r2SCAN meta-GGA gives KTiS2 (R3m) a shear modulus of 36.8 GPa, a Young's modulus of 91.3 GPa, a Poisson ratio of 0.24, a density of 2.98 g/cm³, a hydrostatic bulk modulus of 58.2 GPa and a universal anisotropy index of 0.07. r2SCAN meta-GGA predicts that Ca4TaN4 (P-1) has a shear modulus of 39.1 GPa, a Young's modulus of 103 GPa, a Poisson ratio of 0.32, a density of 4.44 g/cm³, a hydrostatic bulk modulus of 91.3 GPa and a universal anisotropy index of 3.0. As measured, BaSiO3 (orthorhombic, P212121) has a density of 4.399 g/cm³ (298 K). r2SCAN meta-GGA gives BaSiO3 (P-1) a shear modulus of 25.0 GPa, a Young's modulus of 66.5 GPa, a Poisson ratio of 0.33, a density of 4.37 g/cm³, a hydrostatic bulk modulus of 64.6 GPa and a universal anisotropy index of 1.6. r2SCAN meta-GGA gives Si3C (P-4m2) a shear modulus of 97.5 GPa, a Young's modulus of 235 GPa, a Poisson ratio of 0.20, a density of 2.72 g/cm³, a hydrostatic bulk modulus of 131 GPa and a universal anisotropy index of 0.25. r2SCAN meta-GGA predicts that Ag9In2Sn (P4/mmm) has a shear modulus of 23.3 GPa, a Young's modulus of 64.3 GPa, a Poisson ratio of 0.38, a density of 9.86 g/cm³, a hydrostatic bulk modulus of 90.6 GPa and a universal anisotropy index of 1.7. r2SCAN meta-GGA gives ZrTi7N8 (Fm-3m) a shear modulus of 189 GPa, a Young's modulus of 465 GPa, a Poisson ratio of 0.23, a density of 5.68 g/cm³, a hydrostatic bulk modulus of 290 GPa and a universal anisotropy index of 0.13. r2SCAN+rVV10 predicts that AlSbO3 (R-3) has a shear modulus of 35.4 GPa, a Young's modulus of 85.5 GPa, a Poisson ratio of 0.21, a density of 4.70 g/cm³, a hydrostatic bulk modulus of 24.4 GPa and a universal anisotropy index of 8.7. As measured, CdSO4·H2O (P21/c) has a density of 3.79 g/cm³ (293 K). r2SCAN meta-GGA gives CdSO4·H2O (P2_1/c) a shear modulus of 20.5 GPa, a Young's modulus of 52.7 GPa, a Poisson ratio of 0.28, a density of 3.84 g/cm³, a hydrostatic bulk modulus of 35.9 GPa and a universal anisotropy index of 1.5. r2SCAN meta-GGA gives Ti2O(PO4)2 (P-1) a shear modulus of 19.5 GPa, a Young's modulus of 47.3 GPa, a Poisson ratio of 0.22, a density of 2.52 g/cm³, a hydrostatic bulk modulus of 11.7 GPa and a universal anisotropy index of 11. r2SCAN+rVV10 gives C13H14Cl2N2Pb (P2_1/m) a shear modulus of 4.0 GPa, a Young's modulus of 10.9 GPa, a Poisson ratio of 0.38, a density of 2.30 g/cm³, a hydrostatic bulk modulus of 14.7 GPa and a universal anisotropy index of 11. r2SCAN meta-GGA gives La3Zn2Ge2 (Immm) a shear modulus of 41.0 GPa, a Young's modulus of 102 GPa, a Poisson ratio of 0.24, a density of 6.44 g/cm³, a hydrostatic bulk modulus of 64.7 GPa and a universal anisotropy index of 0.18. r2SCAN meta-GGA gives Lu2FeGa8 (P4/mmm) a shear modulus of 51.7 GPa, a Young's modulus of 128 GPa, a Poisson ratio of 0.24, a density of 8.46 g/cm³, a hydrostatic bulk modulus of 82.6 GPa and a universal anisotropy index of 0.12. r2SCAN+rVV10 gives C6H11N3O3 (P21) a shear modulus of 6.7 GPa, a Young's modulus of 17.6 GPa, a Poisson ratio of 0.32, a density of 1.41 g/cm³, a hydrostatic bulk modulus of 15.3 GPa and a universal anisotropy index of 1.1. r2SCAN meta-GGA predicts that TaCoRhPd (Pmmm) has a shear modulus of 123 GPa, a Young's modulus of 314 GPa, a Poisson ratio of 0.28, a density of 13.3 g/cm³, a hydrostatic bulk modulus of 235 GPa and a universal anisotropy index of 0.53. Measurements on MgO (Fm-3m) find a shear modulus of 130.8 GPa, a Young's modulus of 305 GPa (polycrystal, fully dense) and a bulk modulus of 163 GPa (300 K, adiabatic). Measurements on MgO (cubic, Fm-3m) find a Poisson's ratio of 0.18. Measurements on MgO (periclase, cubic, Fm-3m) find a density of 3.6 g/cm³. r2SCAN meta-GGA predicts that MgO (P6_3/mmc) has a shear modulus of 104 GPa, a Young's modulus of 258 GPa, a Poisson ratio of 0.24, a density of 3.58 g/cm³, a hydrostatic bulk modulus of 165 GPa and a universal anisotropy index of 0.97. r2SCAN+U predicts that NiGa2TeO6 (C2/c) has a shear modulus of 49.3 GPa, a Young's modulus of 130 GPa, a Poisson ratio of 0.32, a density of 5.91 g/cm³, a hydrostatic bulk modulus of 111 GPa and a universal anisotropy index of 1.1.